Simulation summary

Task: estimate the rVV10 result for CoIrAl (F-43m) (spins 120° spiral).
Answer: net spin moment 0.0 Bohr magnetons per atom

Task: estimate the hybrid DFT (HSE06) result for Pt2NiFe9Mn3 (No. 8).
Answer: net spin moment 2.6 Bohr magnetons per atom

Task: estimate the DFT (PBEsol) result for PdPtCo2 (No. 123).
Answer: net spin moment 1.1 Bohr magnetons per atom

Q: What does MS-B86bl give for VWCd2N4 (No. 187)?
A: The net spin moment is 0.1 Bohr magnetons per atom.